compound	case	method	remark	result
dehydrated surface of amorphous SiO<sub>2</sub> bearing strained, exposed Si centers and 1.4 free OH groups per square nanometer	full inhibitor layer of butanethiol (bound by BuSH → C4H9S* + H*, opening a bond of the surface), 1.45 nm² supercell, coverage of 0.7 molecules/nm²	r2SCAN+rVV10	one more molecule would fit; one patch of a glass that a learned potential made; sensitive to the site; the slab has a lower form	fraction of the surface covered by the molecules' van der Waals spheres 0.27; diameter of the widest opening 7.6 Å; mean height of the molecules' top atoms above the surface 1.2 Å
InGaZnO<sub>4</sub> (amorphous, quench rate = 270 K/ps)	O atom (of a hydroxyl; neighbours Zn at 2.08 Å (which has 5 O), Zn at 2.11 Å (4 O), In at 2.19 Å (5 O); H at 0.975 Å; 0.98 Å from the defect) at interstitial H (charge +1; as a hydroxyl; nearest metals Zn at 2.5 Å, Zn at 2.5 Å, In at 2.7 Å, Ga at 3.0 Å and Ga at 3.0 Å), broadening = 1 eV, energy calibrated to expt. ZnO peak	LAK with a full core hole on r2SCAN geometries	not checked against measurements; a learned potential made the glass	peak cross-section of the O K-edge absorption (1st of 3 peaks) 1.46 Mb; peak cross-section of the O K-edge absorption (2nd of 3 peaks) 1.02 Mb; peak cross-section of the O K-edge absorption (3rd of 3 peaks) 0.65 Mb